At the r2SCAN-D4/SMD//B3LYP-D4 with 12 explicit outer waters level, the aqueous equilibrium [YCl2(H2O)6]⁺ ⇌ [YCl2(OH)(H2O)4] + H2O + H⁺ (remark: the same calculation in ωB97M-V/SMD missed its lab check; the method's mean absolute error on like measurements is 2.6 log units; a species may have a lower form) shows a pK_a at 25 °C of 5.5.
At the r2SCAN-D4/SMD//B3LYP-D4 with 12 explicit outer waters level, the aqueous equilibrium [YF3(H2O)4] + H2O ⇌ [YF3(OH)(H2O)4]⁻ + H⁺ (remark: the same calculation in ωB97M-V/SMD missed its lab check; the method's mean absolute error on like measurements is 2.6 log units) shows a pK_a at 25 °C of 8.9.